DFT results

With DFT (PBEsol), we obtain for Ti3PtAl4 (space group Pm) a mean bond length between the Al site and its 9 nearest neighbours of 2.750 Å.